Simulation summary

| Formula | Symmetry | Case | Method | Remark | Result |
|---|---|---|---|---|---|
| single gas-phase pair of neutral Sb and Au atoms | - | lowest electronic state identified | scalar-relativistic r2SCAN | - | highest occupied one-electron energy level at an internuclear separation of 0.4 Å -3.18 eV; highest occupied one-electron energy level at an internuclear separation of 0.45 Å -5.87 eV; highest occupied one-electron energy level at an internuclear separation of 0.5 Å -6.76 eV; highest occupied one-electron energy level at an internuclear separation of 0.6 Å -2.69 eV; highest occupied one-electron energy level at an internuclear separation of 0.7 Å -4.00 eV; highest occupied one-electron energy level at an internuclear separation of 0.8 Å -5.08 eV |
| amorphous SiO$_{2}$ with 4.1 OH per 100 Å² of surface | - | reaction [C4H12NSi]* + Mo(C6H6)2 → [C4H12NSi]Mo(C6H6)* + C6H6 at a full inhibitor layer of bis(dimethylamino)dimethylsilane (bound by SiMe2(NMe2)2 + H* → SiC4H12N* + C2H7N; 2.1 per nm²), less one molecule per cell,, supercell area of 1.45 nm² | rev-vdW-DF2//r2SCAN+rVV10 | not checked against measurements; a structure isn't fully relaxed; from a constrained structure, not a true saddle; one patch of a glass that a learned potential made; the reference layer relaxed to a lower form; the slab has a lower form | E$_{TS}$ relative to the separated reactants 1.99 eV |
| ordered Ge$_{0.25}$Si$_{0.75}$ | P$\bar{4}$m2 | Ba$_{Ge}$, ordered alloy, elemental reference states for all atomic chemical potentials | r2SCAN with HSE06 band edges | not converged with the cell's size; not checked against measurements | defect formation energy at mid-gap 3.36 eV; favoured charge state with the Fermi energy at the middle of the band gap 0.00 e |
| amorphous MoO3 with 4.1 OH per nm² (a model of molybdenum's native oxide) | - | full inhibitor layer of aniline (bound by aniline + OH* → C6H6N* + H2O), 1.46 nm² cell, 2.7 molecules per nm² | rev-vdW-DF2//r2SCAN+rVV10 | r2SCAN+rVV10 missed its lab check on layers' densities and losses; one patch of a glass that a learned potential made; this layer may not form | mean per-molecule reaction energy (ΔE) 0.04 eV; adsorption reaction energy of the weakest-bound molecule in the layer (negative = exothermic) 0.06 eV |